Simulation summary

With MGGAC, we obtain for the delafossite ScAgO2(11-20) surface in No. 166 (6.4 Å film) a conduction band minimum below the vacuum level of 2.4 eV.
With rev-vdW-DF2, we obtain for P_C (site 3 of 3) in titanium vanadium aluminum carbide (Ti3VAl2C2) in No. 164 (25% P) a density of states within about 0.4 eV of the Fermi energy of 0.527 states/eV per atom.
With r2SCAN+D3(BJ), we obtain for Bi_Te in SbTeBr in No. 12 (1 in 12) (remark: doubtful: the moment doesn't fit the electron count, so bands are partly filled on this k-mesh) a net spin magnetization integrated over the cell of 0.611 μ_B and a largest local magnetic moment (spin contribution) of 0.106 μ_B.
With DFT-r2SCAN, we obtain for a (10-10)-oriented surface of Nb-Au compound NbAu2 in No. 191 (4.0 Å film) a density of states within about 0.2 eV of the Fermi energy of 1.281 states/eV per atom.
Calculations on Mn_Co in Co-Pt-Ni-Al compound CoPtNi2Al4 in No. 99 (1 in 4) with MS-B86bl yield a density of states within about 0.4 eV of the Fermi energy of 0.410 states/eV per atom and a spin polarisation in the vicinity of the Fermi level of 5.76 %.
With PBEsol+DMFT, we obtain for the (10-11) surface of MgFe6Ge6 in P6/mmm (3.8 Å film) a highest long-lived on-site d-electron moment in the paramagnetic (PM) phase of 1.991 μ_B and a largest instantaneous d-shell magnetic moment of 2.406 μ_B.
With DFT-PBEsol, we obtain for niobium vanadium oxide (NbVO5) in No. 129 an average electronic part of the relative permittivity of 5.598 and a directionally averaged long-wavelength refractive index of 2.366.
Calculations on Li_i^{0} in HfSiC2 in No. 115 (32-atom cell, from the pure elements) with DFT-HSE06 (remark: doubtful: it includes the strain energy of another functional's geometry) yield a defect formation energy of -0.1 eV.
With HSE12s, we obtain for Ni4ZnO5 in C2/m (remark: not the ground state) a calculated largest energy gap near the Fermi level of 3.933 eV, a calculated occupied-unoccupied gap of 3.933 eV and a largest local magnetic moment (spin contribution) of 1.803 μ_B.
Calculations on a (100)-oriented surface of Ca-La-Ir compound Ca2LaIr in No. 62 (7.5 Å film) with DFT-PBEsol yield a specific surface energy of 0.7 J/m^2.
With DFT-PBEsol, we obtain for a neutral Ni-on-Cu antisite in Sc2HfNiCu2Al3 in Cm (27-atom cell) a density of states within about 0.4 eV of the Fermi energy of 0.560 states/eV per atom.
With PBEsol+DMFT, we obtain for Co2TlSe2 in I4/mmm a highest long-lived on-site d-electron moment in the paramagnetic (PM) phase of 0.507 μ_B, a largest instantaneous d-shell magnetic moment of 1.530 μ_B and a mass enhancement factor of 1.701.